Computed values

- cubic BAs [F-43m], Hf on B's site, charge +1, Hf relaxed off the site, no free-carrier scattering, 1e20 defects/cm³: HSE06 (partly with r²SCAN force constants) + T-matrix and Boltzmann transport (remark: the same calculation in r2SCAN missed its lab check on dopants that give free carriers; from a small supercell, whose images affect the defect strongly) lattice thermal conductivity κL at 200 K 111 W/(m K), lattice thermal conductivity κL at 400 K 74.2 W/(m K), lattice thermal conductivity κL at 600 K 61.6 W/(m K)
- diamond (C), F substitutional, charge -1, 2 unpaired electrons, no free-carrier scattering, 1e20 defects/cm³: HSE06 (partly with r²SCAN force constants) + T-matrix and Boltzmann transport (remark: the same calculation in r2SCAN missed its lab check on dopants that give free carriers; leaves out scattering by the defect's spin or reorientation; from a small supercell, whose images affect the defect strongly) lattice thermal conductivity κL at 200 K 1280 W/(m K), lattice thermal conductivity κL at 400 K 541 W/(m K), lattice thermal conductivity κL at 600 K 457 W/(m K)
- 4H-SiC, substitutional Li impurity at the C site, 4H polytype, quasi-cubic (k) C site, charge -1, Li relaxed off the site, like an interstitial beside a vacancy, no free-carrier scattering, 1e20 defects/cm³, averaged over directions: PBEsol (partly with r²SCAN force constants) + T-matrix and Boltzmann transport (remark: the same calculation in r2SCAN missed its lab check on dopants that give free carriers; the defect's scattering is probably a little low; from a small supercell, whose images affect the defect strongly) lattice thermal conductivity κL at 200 K 309 W/(m K), lattice thermal conductivity κL at 400 K 132 W/(m K), lattice thermal conductivity κL at 600 K 90.0 W/(m K)
- rock-salt MgO, substitutional Ni impurity at the Mg site, neutral, 2 unpaired electrons, 1e20 defects/cm³: HSE06 (partly with r²SCAN force constants) + T-matrix and Boltzmann transport (remark: the same calculation in r2SCAN missed its lab check; leaves out scattering by the defect's spin or reorientation) lattice thermal conductivity κL at 200 K 71.8 W/(m K), lattice thermal conductivity κL at 400 K 35.1 W/(m K), lattice thermal conductivity κL at 600 K 22.5 W/(m K)
- β-Si3N4 [P6_3/m], substitutional C impurity at the N site, 2c (on the threefold axis) N site, charge -1, no free-carrier scattering, 1e20 defects/cm³, averaged over directions: r²SCAN + T-matrix and Boltzmann transport (remark: this method missed its lab check on dopants that give free carriers; the defect's scattering is probably a little low; the change in the bonds probably reaches beyond the atoms calculated; this method makes the pure crystal's conductivity far too high) lattice thermal conductivity κL at 200 K 311 W/(m K), lattice thermal conductivity κL at 400 K 124 W/(m K), lattice thermal conductivity κL at 600 K 75.9 W/(m K)
- zinc-blende Ge0.5Si0.5, substitutional W impurity at the Si site, ordered model, neutral, 2 unpaired electrons, 1e20 defects/cm³: PBEsol (partly with r²SCAN force constants) + T-matrix and Boltzmann transport (remark: the same calculation in r2SCAN missed its lab check; leaves out scattering by the defect's spin or reorientation; from a small supercell, whose images affect the defect strongly; the real, disordered material conducts heat much less well) lattice thermal conductivity κL at 200 K 44.8 W/(m K), lattice thermal conductivity κL at 400 K 26.9 W/(m K), lattice thermal conductivity κL at 600 K 20.2 W/(m K)
- m-HfO2, substitutional Zr impurity at the Hf site, neutral, 1e20 defects/cm³, averaged over directions: r²SCAN + T-matrix and Boltzmann transport (remark: this method missed its lab check; the host's anharmonic force constants fit less well than usual) lattice thermal conductivity κL at 200 K 20.4 W/(m K), lattice thermal conductivity κL at 400 K 9.26 W/(m K), lattice thermal conductivity κL at 600 K 6.21 W/(m K)
- rutile SnO2 [P42/mnm], vacancy on Sn's site, charge -4, no free-carrier scattering, 1e20 defects/cm³, averaged over directions: PBEsol (partly with r²SCAN force constants) + T-matrix and Boltzmann transport (remark: the same calculation in r2SCAN missed its lab check on dopants that give free carriers; the defect's scattering is probably a little low; the change in the bonds probably reaches beyond the atoms calculated; a lower structure may have been missed; this charge state may not be the stable one) lattice thermal conductivity κL at 200 K 26.6 W/(m K), lattice thermal conductivity κL at 400 K 16.1 W/(m K), lattice thermal conductivity κL at 600 K 11.7 W/(m K)
- wurtzite GaN, substitutional S impurity at the N site, charge +1, no free-carrier scattering, 1e20 defects/cm³, averaged over directions: PBEsol (partly with r²SCAN force constants) + T-matrix and Boltzmann transport (remark: the same calculation in r2SCAN missed its lab check on dopants that give free carriers; the defect's scattering is probably a little low) lattice thermal conductivity κL at 200 K 234 W/(m K), lattice thermal conductivity κL at 400 K 113 W/(m K), lattice thermal conductivity κL at 600 K 75.8 W/(m K)
- Si-I, Nb substitutional, charge +1, Nb relaxed off the site, no free-carrier scattering, 1e20 defects/cm³: PBEsol (partly with r²SCAN force constants) + T-matrix and Boltzmann transport (remark: the same calculation in r2SCAN missed its lab check on dopants that give free carriers; from a small supercell, whose images affect the defect strongly) lattice thermal conductivity κL at 200 K 79.5 W/(m K), lattice thermal conductivity κL at 400 K 43.5 W/(m K), lattice thermal conductivity κL at 600 K 31.1 W/(m K)
- alpha-Ga2O3 [R-3c], P on Ga's site, charge +2, no free-carrier scattering, 1e20 defects/cm³, averaged over directions: HSE06 (partly with r²SCAN force constants) + T-matrix and Boltzmann transport (remark: the same calculation in r2SCAN missed its lab check on dopants that give free carriers; the defect's scattering is probably a little low) lattice thermal conductivity κL at 200 K 21.6 W/(m K), lattice thermal conductivity κL at 400 K 9.91 W/(m K), lattice thermal conductivity κL at 600 K 6.64 W/(m K)
- diamond-cubic Ge [Fd-3m], Mo on Ge's site, neutral, 2 unpaired electrons, 1e20 defects/cm³: PBEsol (partly with r²SCAN force constants) + T-matrix and Boltzmann transport (remark: the same calculation in r2SCAN missed its lab check; leaves out scattering by the defect's spin or reorientation; from a small supercell, whose images affect the defect strongly; the host's gap nearly or wholly closes in this functional) lattice thermal conductivity κL at 200 K 44.3 W/(m K), lattice thermal conductivity κL at 400 K 24.3 W/(m K), lattice thermal conductivity κL at 600 K 16.6 W/(m K)
- zinc-blende GaAs, substitutional O impurity at the As site, charge +1, no free-carrier scattering, 1e20 defects/cm³: HSE06 (partly with r²SCAN force constants) + T-matrix and Boltzmann transport (remark: the same calculation in r2SCAN missed its lab check on dopants that give free carriers; the defect's scattering is probably a little low) lattice thermal conductivity κL at 200 K 31.2 W/(m K), lattice thermal conductivity κL at 400 K 18.7 W/(m K), lattice thermal conductivity κL at 600 K 13.5 W/(m K)
- bixbyite In2O3 [Ia-3], substitutional Ge impurity at the In site, S6-symmetric In site, charge +1, no free-carrier scattering, 1e20 defects/cm³: r²SCAN + T-matrix and Boltzmann transport (remark: this method missed its lab check on dopants that give free carriers; the defect's scattering is probably a little low) lattice thermal conductivity κL at 200 K 21.5 W/(m K), lattice thermal conductivity κL at 400 K 9.33 W/(m K), lattice thermal conductivity κL at 600 K 6.21 W/(m K)
- wurtzite BeO [P6_3mc], substitutional Li impurity at the Be site, charge -1, no free-carrier scattering, 1e20 defects/cm³, averaged over directions: r²SCAN + T-matrix and Boltzmann transport (remark: this method missed its lab check on dopants that give free carriers; the defect's scattering is probably a little low) lattice thermal conductivity κL at 200 K 383 W/(m K), lattice thermal conductivity κL at 400 K 173 W/(m K), lattice thermal conductivity κL at 600 K 112 W/(m K)
- alpha-Al2O3, substitutional Pb impurity at the Al site, charge +1, no free-carrier scattering, 1e20 defects/cm³, averaged over directions: HSE06 (partly with r²SCAN force constants) + T-matrix and Boltzmann transport (remark: the same calculation in r2SCAN missed its lab check on dopants that give free carriers; the defect's scattering is probably a little low; may not be converged in the phonon mesh) lattice thermal conductivity κL at 200 K 36.6 W/(m K), lattice thermal conductivity κL at 400 K 19.0 W/(m K), lattice thermal conductivity κL at 600 K 13.3 W/(m K)
- w-AlN, substitutional Gd impurity at the Al site, neutral, 1e20 defects/cm³, averaged over directions: r²SCAN + T-matrix and Boltzmann transport (remark: this method missed its lab check) lattice thermal conductivity κL at 200 K 142 W/(m K), lattice thermal conductivity κL at 400 K 93.8 W/(m K), lattice thermal conductivity κL at 600 K 69.8 W/(m K)
- zinc-blende InP, substitutional Be impurity at the In site, charge -1, no free-carrier scattering, 1e20 defects/cm³: r²SCAN + T-matrix and Boltzmann transport (remark: this method missed its lab check on dopants that give free carriers; the defect's scattering is probably a little low) lattice thermal conductivity κL at 200 K 41.5 W/(m K), lattice thermal conductivity κL at 400 K 23.6 W/(m K), lattice thermal conductivity κL at 600 K 16.0 W/(m K)
- wurtzite ZnO [P63mc], As on Zn's site, charge +3, no free-carrier scattering, 1e20 defects/cm³, averaged over directions: r²SCAN + T-matrix and Boltzmann transport (remark: this method missed its lab check on dopants that give free carriers; the defect's scattering is probably a little low) lattice thermal conductivity κL at 200 K 37.5 W/(m K), lattice thermal conductivity κL at 400 K 20.2 W/(m K), lattice thermal conductivity κL at 600 K 13.8 W/(m K)
- ZnInGaO4 [R3m], substitutional Mg impurity at the Ga site, ordered model, charge -1, no free-carrier scattering, 1e20 defects/cm³, averaged over directions: HSE06 (partly with r²SCAN force constants) + T-matrix and Boltzmann transport (remark: the same calculation in r2SCAN missed its lab check on dopants that give free carriers; the defect's scattering is probably a little low; the real, disordered material conducts heat much less well) lattice thermal conductivity κL at 200 K 41.9 W/(m K), lattice thermal conductivity κL at 400 K 17.2 W/(m K), lattice thermal conductivity κL at 600 K 10.8 W/(m K)
- zinc-blende GaP, substitutional C impurity at the Ga site, charge -1, C relaxed off the site, no free-carrier scattering, 1e20 defects/cm³: r²SCAN + T-matrix and Boltzmann transport (remark: this method missed its lab check on dopants that give free carriers; the defect's scattering is probably a little low) lattice thermal conductivity κL at 200 K 57.4 W/(m K), lattice thermal conductivity κL at 400 K 32.7 W/(m K), lattice thermal conductivity κL at 600 K 23.7 W/(m K)
- zinc-blende InAs [F-43m], Y on In's site, neutral, 1e20 defects/cm³: PBEsol (partly with r²SCAN force constants) + T-matrix and Boltzmann transport (remark: the same calculation in r2SCAN missed its lab check; the host's gap nearly or wholly closes in this functional) lattice thermal conductivity κL at 200 K 15.9 W/(m K), lattice thermal conductivity κL at 400 K 8.71 W/(m K), lattice thermal conductivity κL at 600 K 5.90 W/(m K)
- zinc-blende AlAs [F-43m], substitutional Sn impurity at the Al site, charge +1, no free-carrier scattering, 1e20 defects/cm³: r²SCAN + T-matrix and Boltzmann transport (remark: this method missed its lab check on dopants that give free carriers; the defect's scattering is probably a little low) lattice thermal conductivity κL at 200 K 53.6 W/(m K), lattice thermal conductivity κL at 400 K 31.5 W/(m K), lattice thermal conductivity κL at 600 K 22.5 W/(m K)
- GaSb-I, substitutional Zn impurity at the Ga site, charge -1, no free-carrier scattering, 1e20 defects/cm³: HSE06 (partly with r²SCAN force constants) + T-matrix and Boltzmann transport (remark: the same calculation in r2SCAN missed its lab check on dopants that give free carriers; the defect's scattering is probably a little low) lattice thermal conductivity κL at 200 K 55.2 W/(m K), lattice thermal conductivity κL at 400 K 26.5 W/(m K), lattice thermal conductivity κL at 600 K 16.8 W/(m K)
- zinc-blende BN, substitutional As impurity at the B site, charge +2, no free-carrier scattering, 1e20 defects/cm³: HSE06 (partly with r²SCAN force constants) + T-matrix and Boltzmann transport (remark: the same calculation in r2SCAN missed its lab check on dopants that give free carriers; the defect's scattering is probably a little low; from a small supercell, whose images affect the defect strongly) lattice thermal conductivity κL at 200 K 545 W/(m K), lattice thermal conductivity κL at 400 K 323 W/(m K), lattice thermal conductivity κL at 600 K 276 W/(m K)
- c-BP, substitutional Ge impurity at the P site, charge -1, no free-carrier scattering, 1e20 defects/cm³: HSE06 (partly with r²SCAN force constants) + T-matrix and Boltzmann transport (remark: the same calculation in r2SCAN missed its lab check on dopants that give free carriers) lattice thermal conductivity κL at 200 K 352 W/(m K), lattice thermal conductivity κL at 400 K 159 W/(m K), lattice thermal conductivity κL at 600 K 111 W/(m K)
- m-ZrO2, substitutional Al impurity at the Zr site, charge -1, no free-carrier scattering, 1e20 defects/cm³, averaged over directions: PBEsol (partly with r²SCAN force constants) + T-matrix and Boltzmann transport (remark: the same calculation in r2SCAN missed its lab check on dopants that give free carriers; the defect's scattering is probably a little low; the host's anharmonic force constants fit less well than usual) lattice thermal conductivity κL at 200 K 14.3 W/(m K), lattice thermal conductivity κL at 400 K 7.26 W/(m K), lattice thermal conductivity κL at 600 K 5.11 W/(m K)